DFT results

[GGA-PBEsol] Li10SiP2Se12 (space group P42mc, #105), +0.5% uniaxial strain along [100]: strain energy E_s = 0.046 meV atom⁻¹, σ (uniaxial, tension positive) = 0.136 GPa